DFT results

compound & case & theory & remark & O 1s binding energy shift without final-state effects, relative to the O average in the defect-free film [eV] & O 1s binding energy shift without final-state effects, relative to the same atom in the absence of the defect [eV] \\
\hline
reduced-density amorphous InGaZnO4 (ρ = 4.75 g cm⁻³) & O atom (bonded to 1 In, 1 Ga and 1 Zn; 3.99 Å from the defect) at interstitial H (charge -1; as a hydroxyl; nearest metals Ga at 2.4 Å, Ga at 2.5 Å, Zn at 2.5 Å, Zn at 3.2 Å and In at 3.4 Å) & r²SCAN & not checked against measurements; a learned potential made the glass; metals trap two of the electrons, and in HSE06 such forms are almost never as stable as charge +1; includes a lasting rearrangement of the glass; without the cell's charged background, about 0.2 eV higher per unit of positive charge; with the core hole its sign may differ & 0.52 & 0.10 \\
a-In–Ga–Zn–O with cation ratio In:Ga:Zn = 3:1:2 & O atom (bonded to 2 In and 2 Zn; 3.54 Å from the defect) at an O vacancy (charge +2; the missing O was bonded to 3 In; nearest metals In at 2.1 Å, In at 2.2 Å, In at 2.6 Å, In at 2.7 Å and Zn at 3.6 Å) & r²SCAN & not checked against measurements; a learned potential made the glass; without the cell's charged background, about 0.2 eV higher per unit of positive charge; with the core hole its sign may differ & -0.17 & 0.05 \\
amorphous In-Ga-Zn oxide (In:Ga:Zn = 1:2:1) & O atom (neighbours Ga at 1.86 Å (which has 5 O), Zn at 1.91 Å (4 O), In at 2.06 Å (5 O); 2.53 Å from the defect) at an O vacancy (charge +2; the missing O was bonded to 1 In and 2 Ga; nearest metals In at 1.8 Å, Ga at 1.9 Å, Ga at 2.2 Å, Ga at 3.5 Å and Zn at 3.7 Å) & r²SCAN & not checked against measurements; a learned potential made the glass; includes a lasting rearrangement of the glass; without the cell's charged background, about 0.2 eV higher per unit of positive charge; with the core hole its sign may differ & -0.51 & -0.92 \\
a-In–Ga–Zn–O with cation ratio In:Ga:Zn = 3:2:1 & O atom (bonded to 3 In and 1 Ga; 2.77 Å from the defect) at an O vacancy holding one H (charge +1; as H on metal; the missing O was bonded to 3 In and 1 Ga; nearest metals Ga at 2.1 Å, In at 2.2 Å, In at 2.3 Å, In at 2.6 Å and Zn at 3.6 Å) & r²SCAN & not checked against measurements; a learned potential made the glass; without the cell's charged background, about 0.2 eV higher per unit of positive charge; with the core hole its sign may differ & 0.27 & -0.04 \\
a-In–Ga–Zn–O with cation ratio In:Ga:Zn = 4:1:1 & O atom (bonded to 3 In and 1 Zn; 3.32 Å from the defect) at an O vacancy (charge +2; the missing O was bonded to 3 In and 1 Ga; nearest metals In at 2.2 Å, In at 2.3 Å, In at 2.4 Å, Ga at 2.4 Å and In at 3.1 Å) & r²SCAN & not checked against measurements; a learned potential made the glass; without the cell's charged background, about 0.2 eV higher per unit of positive charge; with the core hole its sign may differ & 0.06 & 0.34 \\
a-GaZnO (Ga:Zn = 1:5) & O atom (bonded to 1 Ga and 2 Zn; 3.02 Å from the defect) at an O vacancy holding one H (charge -1; as H on metal; the missing O was bonded to 4 Zn; nearest metals Zn at 1.4 Å, Zn at 1.6 Å, Zn at 1.8 Å, Zn at 2.2 Å and Zn at 3.6 Å) & r²SCAN & not checked against measurements; a learned potential made the glass; metals trap two of the electrons, and in HSE06 such forms are almost never as stable as charge +1; without the cell's charged background, about 0.2 eV higher per unit of positive charge; with the core hole its sign may differ & -0.12 & -0.01 \\
a-In–Ga–Zn–O with cation ratio In:Ga:Zn = 1:3:6 & O atom (bonded to 1 In, 1 Ga and 2 Zn; to 1 In, 1 Ga and 1 Zn without the defect; 3.91 Å from the defect) at interstitial H (charge -1; as a hydroxyl; nearest metals Zn at 2.4 Å, Zn at 2.4 Å, Zn at 2.6 Å, Ga at 2.7 Å and Ga at 2.8 Å) & r²SCAN & not checked against measurements; a learned potential made the glass; metals trap two of the electrons, and in HSE06 such forms are almost never as stable as charge +1; includes a lasting rearrangement of the glass; without the cell's charged background, about 0.2 eV higher per unit of positive charge; with the core hole its sign may differ & -0.01 & 0.42 \\
a-In–Ga–Zn–O with cation ratio In:Ga:Zn = 2:1:2 & O atom (bonded to 2 In and 1 Ga; 1.97 Å from the defect) at interstitial H (charge +1; as a hydroxyl; nearest metals Zn at 2.4 Å, Zn at 2.5 Å, In at 2.8 Å, Ga at 3.0 Å and In at 3.1 Å) & r²SCAN & not checked against measurements; a learned potential made the glass; without the cell's charged background, about 0.2 eV higher per unit of positive charge; with the core hole its sign may differ & 0.36 & 0.32 \\